Computed values

crystal & space group & system & functional & remark & formation energy [eV] \\
\hline
SrAuO2 & #12 & neutral V_Sr, 24-atom supercell, elemental reference states & DFT (PBEsol) & - & 7.38 \\
Hf2ZrS2Se4 & - & neutral S-on-Se antisite (next to 2 Hf and 1 Zr) in a sheet, 27-atom cell, from the pure elements & DFT (PBEsol) & - & -0.40 \\
W2TiMoTe8 & #25 & neutral V_W (site 1 of 2), 24-atom supercell, elemental reference states & PET-MAD-S 1.6 (machine-learned potential) & doubtful: it includes the strain energy of another functional's geometry & 2.18 \\
V2CoNi2Si4 & #156 & neutral Va_Si (next to 1 Co, 3 Ni and 6 Si), 36-atom supercell, elemental reference states & DFT (r2SCAN) & doubtful: it includes the strain energy of another functional's geometry & 2.08 \\
GeP & - & neutral P-on-Ge antisite in a sheet, 48-atom cell, P-rich & DFT (r2SCAN) & - & 1.19 \\
LaBSiO5 & #144 & neutral V_O (site 3 of 5), 24-atom supercell, elemental reference states & hybrid DFT (HSE06) & - & 5.97 \\
Ge3As2P & #12 & neutral O_i, 36-atom supercell, elemental reference states & MACE-MPA-0 (machine-learned potential) & doubtful: it includes the strain energy of another functional's geometry & -1.41 \\
Sc4GeCBi & #11 & neutral Ge_i, 28-atom supercell, elemental reference states & PET-OMAD-S (machine-learned potential) & - & 0.77 \\
Sc3IrGa3 & #12 & neutral V_Sc (9-fold site), 42-atom supercell, elemental reference states & hybrid DFT (HSE06) & doubtful: it includes the strain energy of another functional's geometry & 3.49 \\
In3AlAs4 & #6 & neutral V_Al (site 1 of 2), 32-atom supercell, elemental reference states & hybrid DFT (HSE06) & doubtful: it includes the strain energy of another functional's geometry & 4.72 \\
Pb7S5Se2 & R-3m & neutral S vacancy (site 3 of 3), 42-atom cell, from the pure elements & DFT (PBEsol) & - & 2.14 \\
ScNbPt2Sn2 & Pmn21 & neutral Sc interstitial, 24-atom cell, from the pure elements & DFT-LDA & doubtful: it includes the strain energy of another functional's geometry & -0.47 \\